{"formula": "graphite (C)", "sg": "P63/mmc", "case": "neutral C vacancy (site 2 of 2), 48-atom cell, from the pure elements", "xc": "DFT-LDA", "remark": "doubtful", "ΔEf [eV]": 8.20}